1. pristine molybdenum (110) surface, one impact of a neutral 75 eV Ar atom, θ = 0° from the surface normal, impact parameter b = 0.87 Å (Mo, top layer) and 0.84 Å (Mo, depth 2.1 Å), T_slab = 0 K, depth = 0 at the topmost host atom, negative above: r2SCAN molecular dynamics (remark: one trajectory, not a mean) kinetic energy of the slab (at 23.5 fs) 23.05 eV, kinetic energy of the slab (at 41 fs) 44.68 eV, kinetic energy of the slab (at 99.6 fs) 26.72 eV, kinetic energy of the slab (at 159.3 fs) 18.09 eV, kinetic energy of the slab (at 197.3 fs) 19.34 eV, kinetic energy of the slab (at 237.6 fs) 15.00 eV
2. p(2×2)-reconstructed clean Si(100) with buckled dimers, one impact of a neutral 50 eV Ar atom, θ = 75°, impact parameters 0.90 Å to the topmost Si and 1.96 Å to Si at 0.7 Å below the top, T = 0 K, depth z positive into the slab from the highest host atom, z < 0 above it: r2SCAN molecular dynamics (remark: one trajectory, not a mean) kinetic energy of the slab (at 573.3 fs) 1.98 eV
3. clean TiN(100) surface, one impact of a neutral 25 eV Kr atom, perpendicular impact aimed 0.1 Å from the highest Ti atom, trajectory 0.10 Å from an Ti 0.2 Å deep and 0.10 Å from an N 2.2 Å deep, slab temperature 0 K, depth increasing into the slab from zero at the host's highest atom, negative above it: r2SCAN molecular dynamics (remark: one trajectory, not a mean) kinetic energy of the slab (at 242.8 fs) 5.16 eV, kinetic energy of the slab (at 367.8 fs) 3.78 eV
4. NH2/NH-bearing β-Si3N4(0001) (6.0 and 6.0 per nm² respectively) after 6.0 exchanges per nm² of NH2 for Cl, one impact of a neutral 25 eV Ar atom, incidence normal to the surface, impact site 0.1 Å from the uppermost Si atom, passing 1.00 Å from Cl sitting 1.7 Å above the top and 0.10 Å from Si sitting 0.1 Å below the top, target at 0 K, depths relative to the host's topmost atom, positive down: r2SCAN molecular dynamics (remark: one trajectory, not a mean) kinetic energy of the slab (at 1.2 fs) 0.00 eV, kinetic energy of the slab (at 7.1 fs) 0.00 eV, kinetic energy of the slab (at 13 fs) 0.01 eV, kinetic energy of the slab (at 19 fs) 0.49 eV, kinetic energy of the slab (at 24.2 fs) 3.61 eV, kinetic energy of the slab (at 27.1 fs) 6.86 eV
5. fluorinated (-111) surface of monoclinic HfO2, carrying 18.3 F per nm², after 2.3 exchanges per nm², each of an O for 2 F, one impact of a neutral 25 eV Ar atom, perpendicular impact on a slab at 0 K, lateral offsets of 1.32 Å from F lying 1.0 Å above the uppermost host atom and 0.56 Å from Hf lying 0.5 Å below it, depth positive below that atom: r2SCAN molecular dynamics (remark: the total energy wasn't well conserved; one trajectory, not a mean) kinetic energy of the slab (at 38.1 fs) 9.04 eV, kinetic energy of the slab (at 47.1 fs) 8.40 eV, kinetic energy of the slab (at 56 fs) 6.74 eV, kinetic energy of the slab (at 64.8 fs) 5.88 eV, kinetic energy of the slab (at 73.6 fs) 5.76 eV, kinetic energy of the slab (at 114.3 fs) 5.85 eV